{"compound": "Pd2Ni6N", "space_group": "Fm-3m", "system": "(111) facet, 12.7 Å thick film", "method": "HSE06 hybrid DFT", "calculated band gap [eV]": 0.00}
{"compound": "BaTeSe2", "space_group": "C2/c", "system": "neutral point defect Te_Se, pure-element reservoirs, 32-atom supercell", "method": "PET-MAD-S 1.6 (machine-learned potential)", "defect formation energy [eV]": 0.41}
{"compound": "Ca2LaAu2", "space_group": "P4/mbm", "method": "PET-OMat-S (machine-learned potential)", "lowest optical phonon at the zone centre (negative if imaginary) [cm⁻¹]": 42.14}
{"compound": "Ag2TcI6", "space_group": "R-3", "method": "DFT-LDA", "remark": "doubtful: it includes the strain energy of another functional's geometry", "energy of formation [eV per atom]": -0.42}
{"compound": "SrRu2O6", "space_group": "P6_3/mcm", "method": "DFT (PBEsol)", "shear modulus (Hill average) [GPa]": 34.68, "Young's modulus (Hill average) [GPa]": 93.36, "elastic constant C11 [GPa]": 206.0, "elastic constant C12 [GPa]": 135.1, "elastic constant C13 [GPa]": 58.66, "elastic constant C33 [GPa]": 100.3}
{"compound": "Mo2Cr3Fe", "space_group": "R-3m", "system": "point defect Pb_Mo, 1 in every 8 substituted", "method": "mTASK", "remark": "doubtful", "density of states within about 0.4 eV of the Fermi level [states/eV per atom]": 0.851, "spin polarisation near the Fermi level [%]": 3.60, "net spin moment of the cell [μB]": 12.39, "largest spin moment on one atom [μB]": 2.720}
{"compound": "FeCo3Ge", "space_group": "Cmcm", "system": "(001) facet, 7.9 Å thick film", "method": "optB88-vdW", "work function [eV]": 4.68}
{"compound": "SrLaCu2Sb2", "space_group": "P-3m1", "method": "DFT (PBEsol)", "remark": "without LO-TO splitting", "top optical phonon [cm⁻¹]": 206}
{"compound": "AgCu2Al", "space_group": "Pmmn", "system": "(100) facet, 6.4 Å thick film", "method": "HSE06 hybrid DFT", "work function [eV]": 4.69}
{"compound": "CsNaPo", "space_group": "P4/nmm", "system": "(100) surface, 5.4 Å film", "method": "r2SCAN meta-GGA", "electron affinity [eV]": 1.20}
{"compound": "Ba2SbSnP", "space_group": "P2_1/m", "system": "(010) facet, 9.2 Å thick film", "method": "r2SCAN meta-GGA", "electron affinity [eV]": 2.52}
{"compound": "MoCo8", "space_group": "I4/mmm", "system": "neutral N interstitial, 27-atom cell, Co-rich", "method": "MACE-MPA-0 (machine-learned potential)", "defect formation energy [eV]": 0.33}
{"compound": "LiMnAs", "space_group": "P4/nmm", "system": "neutral point defect Va_As, pure-element reservoirs, 24-atom supercell", "method": "LAK", "remark": "doubtful: it includes the strain energy of another functional's geometry", "defect formation energy [eV]": 3.12}
{"compound": "BeCdSe2", "space_group": "Pna2_1", "method": "DFT (PBEsol)", "volume [Å³ per atom]": 21.7}
{"compound": "Co3PtNi2", "space_group": "P3m1", "system": "(11-20) facet, 3.8 Å thick film", "method": "DFT (PBEsol)", "net moment [μB per atom]": 1.25}
{"compound": "In2Al2P3Sb", "space_group": "R3m", "system": "As substituting for Sb, 1 in 4", "method": "DFT (PBEsol)", "density of states within about 0.4 eV of the Fermi level [states/eV per atom]": 0.071}
{"compound": "Ba2N2At", "space_group": "P-1", "system": "point defect Ca_Ba, 1 in every 12 substituted", "method": "optB88-vdW", "remark": "doubtful: it includes the strain energy of another functional's geometry", "substitution energy [eV]": 0.45}
{"compound": "MgFe3C", "space_group": "Pm-3m", "method": "SevenNet-0 (machine-learned potential)", "bulk modulus [GPa]": 173}
{"compound": "Ag2Te2S", "space_group": "C2/m", "system": "(010) surface, 8.5 Å film", "method": "vdW-DF2", "remark": "doubtful: it includes the strain energy of another functional's geometry", "surface energy [J/m²]": 0.28}
{"compound": "B2AsP", "space_group": "P-4m2", "system": "neutral point defect Va_As, pure-element reservoirs, 32-atom supercell", "method": "r2SCAN meta-GGA", "defect formation energy [eV]": 5.41}
{"compound": "Ga2AlN3", "space_group": "Pm", "system": "neutral point defect Va_Ga (site 1 of 4), pure-element reservoirs, 48-atom supercell", "method": "r2SCAN+D3(BJ)", "remark": "doubtful: it includes the strain energy of another functional's geometry", "defect formation energy [eV]": 7.63}
{"compound": "YRh2As2", "space_group": "P4/nmm", "system": "(100) facet, 4.2 Å thick film", "method": "MS1", "remark": "doubtful: it includes the strain energy of another functional's geometry", "surface energy [J/m²]": 1.14}
{"compound": "Sc8Pd4AgHgIn2", "space_group": "P2/m", "method": "SOGGA", "energy of formation [eV per atom]": -0.63}
{"compound": "MoPtNi4", "space_group": "F-43m", "system": "neutral Ni vacancy, 24-atom cell", "method": "HISS", "density of states within about 0.4 eV of the Fermi level [states/eV per atom]": 0.410}